Computed values

CdS<sub>3</sub>Se<sub>3</sub>Zn<sub>5</sub> in Cm, no. 8; DFT (PBEsol); effective mass of electrons 0.12 m₀
potassium lanthanum tin oxide (KLaSn<sub>2</sub>O<sub>6</sub>) in P4/mmm, no. 123, P = 10 GPa; r2SCAN meta-GGA; ΔV/V<sub>0</sub> -5.121 %
scandium indium gallium oxide (ScIn<sub>2</sub>GaO<sub>6</sub>) in R3, no. 146; DFT (PBE) (remark: doubtful: it includes the strain energy of another functional's geometry); enthalpy of formation -2.06 eV/atom
zirconium niobium selenide (ZrNbSe<sub>4</sub>) in P-3m1, no. 164; PBE+D3(BJ); average DOS within approximately ±0.2 eV of the Fermi level 0.473 states/eV per atom; Drude ħω_p (rms average over x, y and z) 2.924 eV; in-plane Drude plasma frequency 3.529 eV; ħω_p,c 0.860 eV; direction-averaged ρλ 23.27 10⁻¹⁶ Ω m²; in-plane ρ<sub>0</sub> × λ (⊥ c) 16.01 10⁻¹⁶ Ω m²
B2 AuZn, P = 15 GPa; DFT (PBE); average DOS within approximately ±0.2 eV of the Fermi level 0.231 states/eV per atom; average band velocity magnitude at E<sub>F</sub> 14.69 10⁵ m/s; Drude ħω_p (rms average over x, y and z) 9.644 eV; direction-averaged ρλ 8.009 10⁻¹⁶ Ω m²
GeSb<sub>2</sub>SeTe<sub>3</sub>, 2D form, in-plane ε<sub>xx</sub> = ε<sub>yy</sub> = -1.2%; DFT (PBEsol) (remark: doubtful); electron affinity (EA) 4.55 eV
Ca7Mn4Ga13 in Pm; DFT (PBE); volume 21.4 Å³/atom
BiPS<sub>4</sub> in I-4, no. 82; DFT-LDA; computed electronic band gap 0.80 eV
ZnSnSb2 in I-42d, at 4 GPa; optB88-vdW (remark: without LO-TO splitting); top zone-centre optical mode 224 1/cm
ilmenite MgO<sub>3</sub>Sn, +0.75% [0001] uniaxial strain; SevenNet-0 (machine-learned potential); E<sub>strained</sub> − E<sub>unstrained</sub> 0.325 meV per atom; σ (uniaxial, tension positive) 1.195 GPa
barium calcium titanium oxide (Ba<sub>2</sub>CaTi<sub>3</sub>O<sub>9</sub>) in Amm2, no. 38, (001) plane strained biaxially by +0.75%; DFT (PBE); directionally averaged hole effective mass (harmonic mean) 1.338 m₀; E<sub>strained</sub> − E<sub>unstrained</sub> 1.309 meV per atom; average in-plane stress (tensile positive) 2.257 GPa
CoAuC2Se2 in Pc, -1.5% biaxial strain in the (001) plane, other dimensions held; optB88-vdW; computed electronic band gap 0.00 eV
YScInN3 in C2/m; PET-MAD-S 1.6 (machine-learned potential); modulus of rigidity (Hill average) 112.3 GPa; Young's modulus E in the Hill approximation 277.2 GPa; Poisson's ratio ν<sub>H</sub> in the Hill approximation 0.234; longitudinal wave velocity of the polycrystalline aggregate 7.200 km s⁻¹; aggregate shear-wave velocity V<sub>S</sub> 4.241 km s⁻¹; Debye temperature from elastic constants 596.8 K
intermetallic AuCuSn<sub>2</sub> in P-3m1, no. 164, -4.5% [1-100] uniaxial strain; DFT (PBE); average DOS within approximately ±0.2 eV of the Fermi level 0.353 states/eV per atom; average band velocity magnitude at E<sub>F</sub> 10.83 10⁵ m/s; σ (uniaxial, tension positive) -2.701 GPa
tantalum niobium nitride (TaNb<sub>2</sub>N<sub>3</sub>) in P-3m1, no. 164; DFT-LDA; average DOS within approximately ±0.2 eV of the Fermi level 0.453 states/eV per atom
BaOPbS in R3m, no. 160, -2% [0001] uniaxial strain; WC; computed electronic band gap 1.76 eV
O<sub>4</sub>SbSc in Cmmm, no. 65, +1.8% shear, axes [001] and [010]; mBJ (remark: doubtful: the differences between the cells may be largely numerical noise or rounding); effective mass of electrons 0.42 m₀
intermetallic SrZrPd<sub>2</sub>Bi<sub>2</sub> in R3m, no. 160, -1% [1-100] uniaxial strain; DFT (PBEsol); E<sub>strained</sub> − E<sub>unstrained</sub> 0.749 meV per atom; σ (uniaxial, tension positive) -0.894 GPa
Cd<sub>3</sub>S<sub>5</sub>SeZn<sub>3</sub> in Pmm2, no. 25; DFT (PBEsol) (remark: doubtful); average DOS within approximately ±0.4 eV of the Fermi level 0.117 states/eV per atom
Al2NP in P3m1, +2.25% shear strain between [0001] and [1-100]; r2SCAN meta-GGA; lowest zone-centre optic mode frequency (negative when imaginary) 159.5 1/cm
dhcp Al, (0001) plane strained biaxially by +2%; DFT (PBE); cell length a 2.911 Å; c-axis lattice parameter 9.250 Å; theoretical density 2.641 g/cm^3; mean nearest-neighbor separation 2.859 Å; shortest bond length from Al to its first coordination sphere 2.859 Å; maximum distance from Al to its first-shell neighbors 2.911 Å; vs observed: unstrained Al (Fm-3m): density 2707 kg/m³ (293 K)
zirconium titanium vanadium nitride (ZrTi<sub>3</sub>V<sub>2</sub>N<sub>6</sub>) in Pmm2, no. 25; MACE-MPA-0 (machine-learned potential); volume 9.8 Å³/atom
Nb2RuFe in P4/mmm; DFT (PBEsol); net magnetic moment μ 0.36 μ_B/atom
intermetallic SnPb<sub>7</sub> in Pmm2, no. 25, P = 2 GPa; DFT (PBEsol); volume 38.2 Å³/atom